GFN1-xTB (tight binding) run on Ge₅C₃ [P4̄3m, No. 215] finished: cell volume per atom = 15.3 Å3/atom